## InGaZnO4 in the amorphous phase, In atom (neighbours O at 2.05, 2.12, 2.14 and 2.22 Å; nearest metal Zn at 3.01 Å; 1.94 Å from the defect) with the most spin in its sphere at an O vacancy (charge +1; the missing O was bonded to 3 In; nearest metals In at 1.9 Å, In at 2.0 Å, In at 2.2 Å, Zn at 3.1 Å and In at 3.2 Å)
LAK on r²SCAN geometries results
remark: not checked against measurements; a learned potential made the glass; it may ionize in a larger cell; the isotropic part lacks core polarization; this form is never the stable one in HSE06
isotropic hyperfine constant A_iso of ¹¹⁵In: 2950 MHz
smallest-magnitude principal value of the ¹¹⁵In hyperfine tensor: 2876 MHz
second-strongest principal hyperfine coupling to the indium-115 nucleus: 2882 MHz
principal value of A(¹¹⁵In) with the largest magnitude: 3091 MHz